Calculations on the reaction Al(C2H5)(EtCp)* → Al(C2H5)* + (EtCp)* on Al-terminated Ni2Al3(10-11) with harmonic transition-state theory on optB88-vdW//rev-vdW-DF2 (remark: the same calculation in rev-vdW-DF2 missed its lab check on barriers; an adsorbate's ring lies on the surface, and has nearly left its metal; the saddle has no imaginary mode on a rigid slab; the barrier may be too low, as DFT didn't follow the whole path) yield a log10 of the forward rate constant in s⁻¹ at 200 °C of 12.4, a log10 of the forward rate constant in s⁻¹ at 300 °C of 12.4 and a log10 of the forward rate constant in s⁻¹ at 400 °C of 12.4. Calculations on the reaction Si-N + HCl → Si-Cl + H-N of one molecule with one Si-N bond in silicon-rich amorphous SiN:H network in which H makes up 13% of the atoms (Si52N56H16 cell) (at one 1.78 Å bond picked for a low transition state, with the attacked Si bonded to 3 N and 1 Si, and the leaving N to 3 Si at angles of 103° and 113° to the bond, in the product) with r²SCAN+rVV10 (remark: the glass is a bond-switching model; the attacked bond doesn't fully break) yield an attacked-Si Bader charge of 2.64 e, a net Bader charge on the departing N of -2.02 e, a QTAIM charge of the molecule's Cl atom of -0.76 e and an AIM charge on the hydrogen atom being transferred of 0.46 e. With GGA-PBEsol, we obtain for the band of the rock of CH3 bonded to N (the highest in wavenumber of 3 such; 3 modes per cell) at the reacting site after the step N-H* + Hf(NMe2)4 → N-Hf(NMe2)3* + HNMe2 on (10-10)-oriented β-Si3N4 with 4.5 NH2 and 4.5 NH surface species per nm² (cell area 1.3 nm²) (remark: not checked against measurements; the product may have lower forms) an infrared intensity per cell for polarization perpendicular to the surface of 23 km/mol. With binary-encounter-Bethe (BEB) theory on G0W0 levels//ωB97X-D3(BJ), we obtain for gaseous XeF3 (name: xenon trifluoride) (remark: not checked against measurements) a ⟨σ_ion v⟩ for Maxwellian electrons at kT_e = 2 eV of 4.2e-17 m³/s, a ⟨σ_ion v⟩ for Maxwellian electrons at kT_e = 3 eV of 5.8e-16 m³/s, a ⟨σ_ion v⟩ for Maxwellian electrons at kT_e = 5 eV of 5.6e-15 m³/s and a ⟨σ_ion v⟩ for Maxwellian electrons at kT_e = 10 eV of 4e-14 m³/s. With r²SCAN+rVV10, we obtain for the band of the Hf-O stretch of O bonded to C and Hf (mixed with the O-C stretch of CH3 bonded to O; 2 modes per cell) at the reacting site before the step O-Hf(OMe)3* + H2S → O-Hf(OMe)2(SH)* + MeOH (earlier: Hf(OMe)4 monomer binds at O-H and loses OMe as MeOH) on (101) surface of α-cristobalite SiO2 with 4.9 Q³ silanols/nm² (cell area 1.6 nm²) (remark: less sure, as it couples to atoms that were held) a contribution of the assigned motion to the band of 78 %. With r²SCAN with HSE06 band edges, we obtain for a Ga-for-Nb substitution (Ga_Nb) in B-Nb2O5 in #15 (at the chemical-potential limit giving the lowest formation energy, Δμ(Ga) = -3.64 eV, Δμ(Nb) = -7.36 eV (elemental references)) (remark: not checked against measurements) a formation energy (charge 0, Fermi level at VBM) of 3.58 eV. With r²SCAN, we obtain for an O atom (neighbours Ga at 1.83 Å (which has 4 O), Ga at 1.94 Å (4 O), Ga at 2.09 Å (5 O); 3.92 Å from the defect) at an O vacancy (charge +1; the missing O was bonded to 4 Ga; nearest metals Ga at 1.8 Å, Ga at 2.0 Å, Ga at 2.2 Å, Ga at 2.4 Å and Ga at 3.0 Å) in non-crystalline Ga-Zn oxide of metal composition Ga:Zn = 5:1 (remark: a learned potential made the glass; this form is never the stable one in HSE06) a s-projected atomic spin population (PAW sphere) of 0.012 electrons and an on-site p spin magnetisation within the PAW radius of 0.047 electrons. Calculations on an O atom (bonded to 2 In and 2 Zn; 2.90 Å from the defect) at an O vacancy holding one H (charge -1; as H on metal; the missing O was bonded to 1 In and 3 Zn; nearest metals Zn at 1.9 Å, Zn at 2.1 Å, In at 2.3 Å, Zn at 2.4 Å and Zn at 2.8 Å) in non-crystalline In-Zn oxide of metal composition In:Zn = 1:2 with r²SCAN (remark: not checked against measurements; a learned potential made the glass; it may ionize in a larger cell; metals trap two of the electrons, and in HSE06 such forms are almost never as stable as charge +1; without the cell's charged background, about 0.2 eV higher per unit of positive charge; with the core hole its sign may differ) yield an O 1s binding energy shift without final-state effects, relative to the O average in the defect-free film of -0.10 eV and an initial-state oxygen 1s core-electron binding energy minus that of the same atom without the defect of -0.32 eV. With PBEsol + non-self-consistent spin-orbit coupling on rescaled r²SCAN geometries, we obtain for a free-standing 3.66 nm thick (001) film of Al3Zr in I4/mmm (D023 structure, 25 atomic layers, both faces Al-terminated and cut 2.14 Å above the next Al/Zr layer, 300 K, current along [110]) (remark: not checked against measurements) a Sharvin conductance per unit width of 21.0 G₀/nm, a Sharvin conductance per unit area of 0.446 ×10¹⁵ S/m², a ratio of ballistic conductance per cross-sectional area to that of the bulk of 1.03 and a conductivity relative to bulk at the same constant relaxation time of 0.943. With PBE0-D3(BJ)//ωB97X-D3(BJ), we obtain for an intermediate of the gas-phase ligand exchange TiBr4 + Ga(CH3)3 → Ti(CH3)Br3 + Ga(CH3)2Br (singlet, with both the old and the new bonds) (remark: not checked against measurements) an enthalpy at 298 K with respect to the infinitely separated reactants of -2.5 kJ mol⁻¹. Calculations on a Sr-for-Al substitution (Sr_Al) in AlSb (at the chemical-potential limit giving the lowest formation energy, Δμ(Sr) = -2.3 eV, Δμ(Al) = -0.42 eV (elemental references)) with r²SCAN+rVV10 with HSE06 band edges (remark: not converged with the cell's size; not checked against measurements) yield a formation energy (charge +1, Fermi level at VBM) of 2.41 eV, a formation energy (charge -1, Fermi level at VBM) of 3.34 eV and a midgap formation energy of 2.46 eV. With RPBE//rev-vdW-DF2, we obtain for RhCl(CO)2 on Al-precovered Rh(111) (11.9 Al/nm²) (surface cell area 1.01 nm²) (remark: the same calculation in rev-vdW-DF2 missed its lab check on clean surfaces; a bond is so stretched that an adsorbate may be little more than its pieces; an adsorbed state may be short-lived; it may split as it lands; the search may have missed a lower arrangement of the layer) an adsorption energy (negative values indicate binding) of -3.05 eV and an adsorption energy relative to that on the clean surface (positive = destabilized) of -1.13 eV. With binary-encounter-Bethe (BEB) theory on Hartree-Fock orbitals with an ωB97M-V threshold, we obtain for gaseous Zn(OH)(hfac) (name: (hexafluoroacetylacetonato)(hydroxo)zinc) (remark: this method missed its lab check) a maximum total electron-impact ionization cross section of 18.5 Å². With r²SCAN molecular dynamics, we obtain for the recoil ejection of S from the surface of (110)-oriented molybdenum with 3.6 × 10¹⁴ sulfur atoms/cm² added to its bare surface (outward normal impulse on an outermost sulfur atom bound to the surface via 4 molybdenum neighbors, recoil energy 7.057 eV, one trajectory in a 0.84 nm² simulation cell at 0 K) a S kinetic energy perpendicular to the surface at 8.44 fs of 5.77 eV, a S kinetic energy perpendicular to the surface at 18.48 fs of 3.59 eV, a S kinetic energy perpendicular to the surface at 31.91 fs of 1.73 eV, a S kinetic energy perpendicular to the surface at 47.54 fs of 1.00 eV, a S kinetic energy perpendicular to the surface at 71.92 fs of 0.54 eV and a S kinetic energy perpendicular to the surface at 101.64 fs of 0.35 eV. Calculations on an ordered monolayer of the alkyne C12H5F17 (R-C≡CH → RCC* + ½ H2, R = 1H,1H,2H,2H-perfluorodecyl) on clean Co(0001) (packing density 3.17 molecules/nm², 1 per supercell) with BEEF-vdW on rev-vdW-DF2 geometries (remark: this kind of calculation missed its lab check; such changes were mostly too negative) yield an overlayer-induced change in work function ΔW of 0.25 eV. With r²SCAN, we obtain for Si3Ge:Pb (P-4m2, 12.5% of Ge sites, [Pb] = 1.5×10²¹ cm⁻³) (ordered alloy supercell, periodic charge-neutral doping, pristine r2SCAN lattice constants, SOC not included) (remark: not checked against measurements) a calculated Eg (undoped host) of 0.553 eV and a calculated E_LUMO − E_HOMO of the doped cell over the sampled k-points of 0.347 eV. With r²SCAN ΔSCF on HSE06 geometries, we obtain for a Si atom (bonded to 3 O at 1.62 to 1.65 Å and 1 Si at 2.42 Å; 1.6 Å from the defect's centre; 2.6 Å into the amorphous SiO2 from the Si/SiO2 interface at the channel's lower face) at an O vacancy (charge 0; 2.3 Å into the amorphous SiO2 from the SiO2/Hf0.5Zr0.5O2 interface nearest the channel's lower face) in a stack of film of Hf0.5Zr0.5O2 on SiO2-covered Si(001) (remark: atoms' shifts narrowly missed their lab check; one small model of the interface; includes a wider rearrangement of the stack; the frozen core made Si's shifts 12% too large in test molecules) a ΔEB(Si 2p) relative to the same atom in the defect-free system of -0.98 eV. With r²SCAN+rVV10, we obtain for a short-circuited metal-insulator-metal stack (metal: W(110), insulator: wurtzite AlN(0001)) (8 cation planes thick, bcc W strained to fit the film, abrupt single-domain model, polarized from bottom to top, with one N vacancy in the layer of cation plane 6 from the bottom, one per 42 Å², neutral cell, planes counted from the interface that the polarization points away from) (remark: not checked against measurements) a local density of states at the Fermi energy in cation plane 7 of 0.0044 per eV per cation and a local density of states at the Fermi energy in cation plane 8 of 0.020 per eV per cation. With TASK, we obtain for a vacant indium site near the boundary between the Al2O3 overlayer and arsenic-terminated In0.5Ga0.5As(001) (distance 8.4 Å into In0.5Ga0.5As from interface 2, As-terminated (001) lower face of In0.5Ga0.5As meeting Al2O3, site coordinated by 4 As) (remark: one site in one model; a metastable level in HSE06; a broken-symmetry spin state; the same calculation in HSE06 missed its lab check) a thermodynamic charge-state transition energy (-1/-2) from the valence band top of In0.5Ga0.5As of 0.31 eV. With r²SCAN, we obtain for N_O near the a-Al2O3/a-InGa3Zn2O8 interface (distance to interface 1 = 0.2 Å, in a-InGa3Zn2O8, nearest neighbors 1 × Al, 1 × Ga, 1 × Zn) (remark: one site in one model; a nearby site is lower; a lower state of another sort isn't counted; includes a wider rearrangement of the stack; not converged with the cell's size; an unsure charge correction; its depth differs with its charge; the same calculation in HSE06 missed its lab check) an effective correlation energy U_eff at charge state +4 of 0.67 eV. With HSE06 on r²SCAN geometries, we obtain for an In atom (neighbours O at 2.04, 2.11, 2.16 and 2.51 Å; nearest metal Zn at 3.05 Å; 1.94 Å from the defect) with the most spin in its sphere at an O vacancy with one H 4.1 Å away (charge 0; as H on metal; the missing O was bonded to 2 In and 1 Zn; the metals nearest to the vacant site are In at 1.8 Å, In at 1.9 Å, Zn at 2.2 Å, Zn at 2.5 Å and In at 3.5 Å) in InGaZnO4 in a low-density amorphous state at 5.24 g/cm³ (remark: a learned potential made the glass; this form is never the stable one in HSE06) a s-projected atomic spin population (PAW sphere) of 0.100 electrons, an on-site p spin magnetisation within the PAW radius of 0.064 electrons and a d-projected spin population within the atomic PAW sphere of 0.011 electrons. Calculations on interstitial N at the coherent interface of C54 TiSi2(001) with O-terminated α-quartz SiO2(0001) (one solute atom per 0.59 nm², matched at 1:1 surface cells, rotated by 0.1°, SiO2 strained by -2.9% and -3.4%, with a the shortest axis and c the longest) with RPBE (remark: the same calculation in r2SCAN missed its lab check; an idealized interface, with no sites tried inside the SiO2; the conductor would break within itself first; the fracture surfaces are metastable; the bare oxygen-rich face may have a lower form) yield a free-surface minus interface segregation energy per solute atom (Rice-Wang, negative = embrittling), with the solute on the TiSi2 fracture surface of -0.38 eV. With G0W0@ωB97X-D3(BJ)//ωB97X-D3(BJ), we obtain for gaseous GaF2I (name: difluoroiodogallium) (remark: not checked against measurements) an ionization energy of occupied level 2, counted from the highest, degenerate levels grouped of 12.8 eV, an ionization energy of occupied level 3, counted from the highest, degenerate levels grouped of 14.6 eV, an ionization energy of occupied level 4, counted from the highest, degenerate levels grouped of 15.2 eV, an ionization energy of occupied level 5, counted from the highest, degenerate levels grouped of 15.6 eV, an ionization energy of occupied level 6, counted from the highest, degenerate levels grouped of 17.3 eV and an ionization energy of occupied level 7, counted from the highest, degenerate levels grouped of 22.2 eV. Calculations on an interstitial H atom (H_i) in MgZnO2 in #26 (chemically ordered alloy) with r²SCAN yield a Bader charge on H for defect charge state q = +1 of 0.53 e and a Bader charge on H for defect charge state q = -1 of -0.65 e. Calculations on an O atom (bonded to 1 In and 3 Zn; 2.73 Å from the defect) at interstitial H (charge -1; as H on metal; nearest metals Zn at 1.7 Å, In at 1.9 Å, Zn at 2.2 Å, Zn at 3.3 Å and Zn at 3.3 Å) in amorphous oxide with a metal composition of In:Ga:Zn = 5:1:6 with LAK on r²SCAN geometries (remark: such values missed their lab check; a learned potential made the glass; usually not the lowest form at this charge) yield a ¹⁷O C_Q of -2.05 MHz. With LC-ωPBE-D3(BJ)/SMD//B3LYP-D4, we obtain for Ge–O bond cleavage in Ge(OH)3-OSiH3, a cluster model of oxidized SiGe, via acidic hydrolysis with H3O⁺ in aqueous solution (associative pathway, 4 additional explicit waters, etchant concentration 1 mol/L) (remark: this method missed its lab check; probably too high, as the hydronium must stay beside the bond) a G_rel of the reactant complex (RC) at 25 °C, with the infinitely separated reactants set to zero of 24.7 kJ mol⁻¹, a ΔG‡(TS1) vs. separated reactants (Ge–O formation, 25 °C) of 46.3 kJ mol⁻¹, a Gibbs free energy of the first intermediate (adduct) relative to the separated reactants at 25 °C of 45.7 kJ mol⁻¹, a Gibbs energy ΔG of transition state 2 (transfer of hydrogen) relative to the infinitely separated reactants at 25 °C of 54.4 kJ mol⁻¹, a G(INT2, adduct) − G(separated reactants) at 25 °C of 49.8 kJ mol⁻¹ and an Int3 adduct free energy vs. free reactants (25 °C) of 58.0 kJ mol⁻¹. With RPBE on rescaled r²SCAN geometries, we obtain for an interstitial S atom (S_i) in IrSi in #62 (P_S2 = 1 bar, solid solution only, compounds not considered) (remark: not checked against measurements) a common logarithm of the equilibrium S-to-host atom ratio in solid solution at 100 °C of -39.0, a common logarithm of the equilibrium S-to-host atom ratio in solid solution at 400 °C of -24.2 and a common logarithm of the equilibrium S-to-host atom ratio in solid solution at 800 °C of -17.2. With r²SCAN on HSE06 geometries, we obtain for the complex formed by a Be-for-Si substitution and a Ti-for-Si substitution (Be_Si–Ti_Si) in 4H-SiC (4H polytype, charge 0, spin 1, on the hexagonal site of Si and the quasi-cubic site of Si, about Cs symmetry, nucleus: C with 4 Si at 1.89 to 1.90 Å, 3.01 Å from the atom with the most spin, mean of 2 alike) a Voronoi atomic spin population ρ of 0.072 electrons. Calculations on perovskite-type BaZrO3 in which cadmium replaces 1 of the barium atoms in 8 formula units (zero stress, Pm, pseudocubic a ≤ b ≤ c) with DFT-LDA (remark: the same calculation in PBEsol on the r2SCAN+rVV10 structure missed its lab check) yield an aa component of the electronic dielectric tensor of 4.97, an ε∞ along b of 4.94 and a high-frequency relative permittivity parallel to the c axis of 5.07. With HSE, we obtain for an N vacancy near the Si3N4/GaN interface, polar faces of GaN (1.8 Å deep in a-Si3N4 on N-face GaN (000-1), interface 2, 3 Si neighbours) (remark: one site in one model; this method missed its lab check) a Fermi contact coupling of 29Si at the atom carrying the most spin, charge state 0 of -446.8 MHz. With HSE06 ΔSCF, we obtain for a C atom (bonded to 4 Si at 1.86 to 1.91 Å; 3.1 Å from the defect's centre; 3.8 Å into the 4H-SiC from the interface at the Si face (0001) of 4H-SiC) at a C vacancy (charge +2; 6.4 Å into the 4H-SiC from the interface at the Si face (0001) of 4H-SiC) in a stack of SiO2 on 4H-SiC(0001) and (000-1) (remark: atoms' shifts narrowly missed their lab check; one small model of the interface) a ΔEB(C 1s) relative to the same atom in the defect-free system of 0.92 eV. With r²SCAN with HSE06 band edges, we obtain for a Cu-for-La substitution (Cu_La) in A-La2O3 (at the chemical-potential limit giving the lowest formation energy, Δμ(Cu) = -0.62 eV, Δμ(La) = -7.53 eV (elemental references)) (remark: not checked against measurements) a midgap formation energy of 0.79 eV.